Q: What does LAK on r²SCAN geometries give for an O atom (bonded to 3 Ga at 1.86 to 1.92 Å) in non-crystalline In–Ga–Zn oxide with [In]:[Ga]:[Zn] = 1:2:1 (defect-free, quenched sample 8) (remark: such values missed their lab check; a learned potential made the glass)?
A: The ¹⁷O quadrupole coupling C_Q (eQV_zz/h) is 4.07 MHz.

Task: estimate the r²SCAN with semicore states result for an O atom (bonded to 3 In and 1 Ga at 1.95 to 2.56 Å) in non-crystalline In–Ga–Zn oxide with [In]:[Ga]:[Zn] = 3:2:1 (defect-free, quenched sample 5) (remark: such values missed their lab check; a learned potential made the glass).
Answer: ¹⁷O quadrupole coupling C_Q (eQV_zz/h) -2.00 MHz

Q: What does LAK on r²SCAN geometries give for an O atom (bonded to 2 In and 2 Zn; 3.85 Å from the defect) at an O vacancy holding two H (charge 0; as two H on metals; the missing O was bonded to 3 In and 1 Zn; nearest metals In at 1.7 Å, Zn at 2.3 Å, In at 2.4 Å, In at 2.7 Å and In at 3.6 Å) in amorphous In-Zn oxide (In:Zn = 1:3) (remark: such values missed their lab check; a learned potential made the glass; the sign means little, as η is near 1)?
A: The ¹⁷O quadrupole coupling C_Q (eQV_zz/h) is 1.53 MHz.

Q: What does LAK on r²SCAN geometries give for an O atom (bonded to 1 In, 1 Ga and 2 Zn at 1.98 to 2.22 Å) in non-crystalline In–Ga–Zn oxide with [In]:[Ga]:[Zn] = 1:1:4 (defect-free, quenched sample 6) (remark: such values missed their lab check; a learned potential made the glass)?
A: The ¹⁷O quadrupole coupling C_Q (eQV_zz/h) is 1.60 MHz.

Task: estimate the r2SCAN result for an O atom (bonded to 2 In and 1 Ga; 3.01 Å from the defect) at interstitial H (charge +1; as a hydroxyl; nearest metals Ga at 2.4 Å, Ga at 2.6 Å, In at 2.6 Å, Zn at 2.8 Å and In at 3.3 Å) in non-crystalline In–Ga–Zn oxide with [In]:[Ga]:[Zn] = 1:4:1 (remark: such values missed their lab check; a learned potential made the glass; includes a lasting rearrangement of the glass).
Answer: ¹⁷O quadrupole coupling C_Q (eQV_zz/h) 5.95 MHz and ηQ 0.12

Task: estimate the r2SCAN result for an O atom (bonded to 4 In; to 3 In without the defect; 3.67 Å from the defect) at an O vacancy (charge 0; the missing O was bonded to 3 In; nearest metals In at 1.9 Å, In at 2.0 Å, In at 2.3 Å, In at 2.5 Å and In at 3.4 Å) in amorphous In2O3 (remark: such values missed their lab check; a learned potential made the glass; it may ionize in a larger cell; includes a lasting rearrangement of the glass).
Answer: ¹⁷O quadrupole coupling C_Q (eQV_zz/h) -1.71 MHz and ηQ 0.66

Q: What does r2SCAN give for an O atom (neighbours Zn at 1.89 Å (which has 3 O), Zn at 1.89 Å (4 O), In at 2.00 Å (5 O); 2.52 Å from the defect) at an O vacancy holding one H (charge -1; as H on metal; the missing O was bonded to 2 In and 2 Zn; nearest metals Zn at 1.7 Å, In at 1.8 Å, Zn at 2.0 Å, In at 2.4 Å and In at 3.5 Å) in non-crystalline In–Ga–Zn oxide with [In]:[Ga]:[Zn] = 2:1:3 (remark: such values missed their lab check; a learned potential made the glass; it may ionize in a larger cell; metals trap two of the electrons, and in HSE06 such forms are almost never as stable as charge +1)?
A: The ¹⁷O quadrupole coupling C_Q (eQV_zz/h) is 4.65 MHz and the ηQ is 0.23.

Task: estimate the LAK on r²SCAN geometries result for an O atom (bonded to 4 Zn; 2.92 Å from the defect) at an O vacancy with one H 2.3 Å away (charge -1; as H on metal; the missing O was bonded to 2 Ga and 1 Zn; the metals nearest to the vacant site are Ga at 1.6 Å, Ga at 1.8 Å, Zn at 2.5 Å, Zn at 2.9 Å and Zn at 3.3 Å) in amorphous gallium-zinc oxide (1:5 Ga:Zn) (remark: such values missed their lab check; a learned potential made the glass; metals trap two of the electrons, and in HSE06 such forms are almost never as stable as charge +1).
Answer: ¹⁷O quadrupole coupling C_Q (eQV_zz/h) 2.60 MHz

Task: estimate the LAK on r²SCAN geometries result for an O atom (bonded to 1 In, 1 Ga and 1 Zn; 2.76 Å from the defect) at an O vacancy holding one H (charge +1; as H on metal; the missing O was bonded to 1 In, 1 Ga and 2 Zn; nearest metals Zn at 1.9 Å, Zn at 2.0 Å, Ga at 2.4 Å, In at 2.4 Å and Zn at 2.9 Å) in non-crystalline In–Ga–Zn oxide with [In]:[Ga]:[Zn] = 1:3:6 (remark: such values missed their lab check; a learned potential made the glass).
Answer: ¹⁷O quadrupole coupling C_Q (eQV_zz/h) 5.38 MHz

Task: estimate the r2SCAN result for an O atom (bonded to 3 In and 1 Zn; 3.10 Å from the defect) at an O vacancy holding two H (charge +2; as one H on metal and a hydroxyl; the missing O was bonded to 2 In and 2 Zn; nearest metals Zn at 1.9 Å, In at 2.1 Å, Zn at 2.6 Å, In at 3.0 Å and In at 3.6 Å) in amorphous indium-zinc oxide (1:1 In:Zn) (remark: such values missed their lab check; a learned potential made the glass; the sign means little, as η is near 1).
Answer: ¹⁷O quadrupole coupling C_Q (eQV_zz/h) 3.63 MHz and ηQ 0.92

Q: What does r²SCAN with semicore states give for an O atom (bonded to 2 In and 2 Zn at 1.97 to 2.18 Å) in amorphous indium-zinc oxide (2:1 In:Zn) (defect-free, quenched sample 6) (remark: such values missed their lab check; a learned potential made the glass)?
A: The ¹⁷O quadrupole coupling C_Q (eQV_zz/h) is -2.40 MHz.

Task: estimate the LAK on r²SCAN geometries result for an O atom (bonded to 1 In and 2 Ga; 2.56 Å from the defect) at an O vacancy with one H 2.9 Å away (charge -1; as H on metal; the missing O was bonded to 1 In and 2 Ga; the metals nearest to the vacant site are Ga at 1.4 Å, Ga at 1.6 Å, In at 2.2 Å, Ga at 2.8 Å and Ga at 3.5 Å) in non-crystalline In–Ga–Zn oxide with [In]:[Ga]:[Zn] = 2:3:1 (remark: such values missed their lab check; a learned potential made the glass; metals trap two of the electrons, and in HSE06 such forms are almost never as stable as charge +1).
Answer: ¹⁷O quadrupole coupling C_Q (eQV_zz/h) 4.19 MHz